Computed values

According to vdW-DF-cx, Ba2Ir2O3S [Pm] has a calculated band gap of 0.0 eV.